Calculated properties

Task: estimate the HISS + one-dimensional multiphonon theory with HSE06 coupling result for the complex formed by a H interstitial and a N substitutional on O in monoclinic HfO₂ (O site type: 3 × Hf at mean 2.08 Å, spin polarization 0 μB at q = +2 and 1 μB at q = +1) (remark: a lower electronic state was found; one charge is never the lowest (negative U); the carrier changes its orbital on the way; one vibration describes it poorly; the host also self-traps holes; such values missed their lab check badly, and real capture can be far faster).
Answer: direct multiphonon capture cross-section at 300 K (hole capture at charge +1) 3e-21 cm²

Task: estimate the HISS + one-dimensional multiphonon theory with HSE06 coupling result for a S substitutional on N in β-Si₃N₄ (N site type: 3 × Si at mean 1.73 Å, spin polarization 0 μB at q = +1 and 1 μB at q = 0) (remark: one charge is never the lowest (negative U); one vibration describes it poorly; from an extrapolated curve; near or past the s-wave limit, so it only shows fast capture; such values missed their lab check badly, and real capture can be far faster).
Answer: direct multiphonon capture cross-section at 300 K (electron capture at charge +1) 4e-13 cm²

Task: estimate the DD-r2SCAN + one-dimensional multiphonon theory with HSE06 coupling result for the complex formed by a Si self-interstitial and Sn on a lattice site in Si-I (net spin moment: 0 μB for charge +2, 1 μB for charge +1) (remark: one charge is never the lowest (negative U); the carrier changes its orbital on the way; such values missed their lab check badly, and real capture can be far faster).
Answer: direct multiphonon capture cross-section at 300 K (hole capture at charge +1) 2.3e-18 cm²

Q: What does HSE06 + one-dimensional multiphonon theory give for a Mn substitutional on Ga in hexagonal GaN (net spin moment: 4 μB for charge 0, 5 μB for charge -1) (remark: such values missed their lab check badly, and real capture can be far faster)?
A: The direct multiphonon capture cross-section at 300 K (electron capture at charge 0) is 9.6e-20 cm², the direct multiphonon capture cross-section at 150 K (electron capture at charge 0) is 8e-20 cm², the direct multiphonon capture cross-section at 450 K (electron capture at charge 0) is 1.6e-19 cm², the direct multiphonon capture coefficient at 300 K (electron capture at charge 0) is 2.5e-12 cm³/s and the activation energy of the capture cross-section near 300 K (electron capture at charge 0) is 0.02 eV.

Q: What does HISS + one-dimensional multiphonon theory with HSE06 coupling give for Pt on Hf's site in HfZrO4 (space group Pc) (net spin 1 μB at charge -3 and 0 μB at charge -4) (remark: it has rearranged away from the named sites; one charge is never the lowest (negative U); one vibration describes it poorly; the repulsion is overstated; such values missed their lab check badly, and real capture can be far faster)?
A: The direct multiphonon capture cross-section at 300 K (electron capture at charge -3) is 1.5e-21 cm².

Q: What does HISS + one-dimensional multiphonon theory with HSE06 coupling give for a Li substitutional on Zr in monoclinic ZrO₂ (net spin moment: 1 μB for charge 0, 0 μB for charge -1) (remark: such values missed their lab check badly, and real capture can be far faster)?
A: The direct multiphonon capture cross-section at 300 K (electron capture at charge 0) is 4.8e-24 cm².

Q: What does HISS + one-dimensional multiphonon theory with HSE06 coupling give for a P substitutional on Si in hafnon (HfSiO₄) (net spin moment: 1 μB for charge 0, 0 μB for charge -1) (remark: one charge is never the lowest (negative U); it has rearranged away from the named sites; one vibration describes it poorly; near or past the s-wave limit, so it only shows fast capture; such values missed their lab check badly, and real capture can be far faster)?
A: The direct multiphonon capture cross-section at 300 K (electron capture at charge 0) is 2.2e-12 cm².

Q: What does DD-r2SCAN + one-dimensional multiphonon theory with HSE06 coupling give for a Fe substitutional on Si in α-quartz SiO₂ (space group P3₂21, no. 154) (net spin moment: 4 μB for charge 0, 5 μB for charge -1, metastable defect configuration for charge -1) (remark: the carrier changes its orbital on the way; from an extrapolated curve; other routes probably dominate; depends on where the coupling is taken; such values missed their lab check badly, and real capture can be far faster)?
A: The direct multiphonon capture cross-section at 300 K (hole capture at charge -1) is 1.7e-24 cm².

Q: What does DD-r2SCAN + one-dimensional multiphonon theory with HSE06 coupling give for Se on C's site in 4H-SiC (space group P63mc) (on the hexagonal site of C, net spin 0 μB at charge +2 and 1 μB at charge +1) (remark: from an extrapolated curve; near or past the s-wave limit, so it only shows fast capture; such values missed their lab check badly, and real capture can be far faster)?
A: The direct multiphonon capture cross-section at 300 K (electron capture at charge +2) is 6.8e-14 cm².

Task: estimate the DD-r2SCAN + one-dimensional multiphonon theory with HSE06 coupling result for Bi on Ge's site next to a vacancy of Ge in diamond-cubic Ge (space group Fd-3m) (net spin 2 μB at charge -1 and 1 μB at charge -2) (remark: the spin is unsure; depends on the cell's size; from an extrapolated curve; such values missed their lab check badly, and real capture can be far faster).
Answer: direct multiphonon capture cross-section at 300 K (electron capture at charge -1) 4e-23 cm²

Q: What does HSE06 + one-dimensional multiphonon theory give for the complex formed by a vacancy on the Zn sublattice and a vacancy on the O sublattice in InGaZnO₄ (space group P2/m, no. 10) (ordered cation arrangement, at the O site with 2 Ga and 2 Zn nearest neighbours, mean distance 1.99 Å, net magnetization 0 μB in charge state +2 and 1 μB in charge state +1, metastable structure in charge state +1) (remark: one charge is never the lowest (negative U); from an extrapolated curve; other routes probably dominate; near or past the s-wave limit, so it only shows fast capture; such values missed their lab check badly, and real capture can be far faster)?
A: The direct multiphonon capture cross-section at 300 K (electron capture at charge +2) is 4.7e-16 cm², the direct multiphonon capture cross-section at 150 K (electron capture at charge +2) is 7.3e-19 cm², the direct multiphonon capture cross-section at 450 K (electron capture at charge +2) is 5.2e-15 cm², the direct multiphonon capture coefficient at 300 K (electron capture at charge +2) is 1.1e-08 cm³/s and the activation energy of the capture cross-section near 300 K (electron capture at charge +2) is 0.18 eV.

Q: What does HISS + one-dimensional multiphonon theory with HSE06 coupling give for a Cr substitutional on Al in alpha-Al₂O₃ (space group R-3c, no. 167) (net spin moment: 4 μB for charge -1, 5 μB for charge -2) (remark: other routes probably dominate; such values missed their lab check badly, and real capture can be far faster)?
A: The direct multiphonon capture cross-section at 300 K (electron capture at charge -1) is 3.7e-21 cm².

Task: estimate the r2SCAN + one-dimensional multiphonon theory with HSE06 coupling result for a W substitutional on Sn in rutile SnO₂ (space group P4₂/mnm, no. 136) (net spin moment: 0 μB for charge +2, 1 μB for charge +1) (remark: other routes probably dominate; such values missed their lab check badly, and real capture can be far faster).
Answer: direct multiphonon capture cross-section at 300 K (hole capture at charge +1) 1.1e-21 cm²

Q: What does HISS + one-dimensional multiphonon theory with HSE06 coupling give for a vacancy on the Al sublattice in w-AlN (net spin moment: 3 μB for charge 0, 2 μB for charge -1) (remark: from an extrapolated curve; other routes probably dominate; such values missed their lab check badly, and real capture can be far faster)?
A: The direct multiphonon capture cross-section at 300 K (hole capture at charge -1) is 2.2e-20 cm².